rVV10 gives Cl replacing Br (ClBr) (1-fold site) in NbOBr3 [#113] (site fraction 1/24) (remark: doubtful: the cell isn't fully relaxed) a calculated width of the largest electronic gap close to EF of 1.804 eV and a calculated HOMO-LUMO energy gap ΔEHL of 1.804 eV. PBEsol predicts that the (11-20) face of AgInSeTe [#160] (thickness t = 8.9 Å) has a VBM depth below vacuum of 5.10 eV. HSE06 gives ZrO2 [P42/nmc] a calculated electronic band gap of 5.74 eV. In experiments on ZrO2 (P42/nmc), the band gap is 5.8 eV (tetragonal). r2SCAN predicts that Ta replacing Mg (TaMg) in MgLa2GeO6 [#148] (site fraction 1/4) has a substitution energy E_sub of 4.81 eV.